Calculations on trigonal C2In2TiV3 (#156) with optB88-vdW yield a calculated band gap of 0.0 eV.